Calculated properties

- C28H24Cu2N6O12 (P-1): r2SCAN+rVV10 nearest-neighbour bond length d(Cu–O) 1.93 Å
- Sc2Co3Ge5 (C2/c): r2SCAN nearest-neighbour bond length d(Co–Ge) 2.25 Å, nearest-neighbour bond length d(Sc–Ge) 2.83 Å
- Sr2Mg7 (R-3m): r2SCAN closest Mg–Mg contact distance 3.08 Å, nearest-neighbour bond length d(Sr–Mg) 3.65 Å
- γ-Ag5Zn8: r2SCAN nearest-neighbour bond length d(Ag–Zn) 2.63 Å